Calculated properties

With DFT-PBE, we obtain for chalcopyrite BeSiN2 (+2.4% uniaxial strain along [001]) a mean strain normal to the load axis of -0.677 %.
Calculations on wurtzite ZnSe (P6_3mc, no. 186) (-0.5% uniaxial strain along [0001]) with DFT-PBEsol yield a mean strain normal to the load axis of 0.135 %.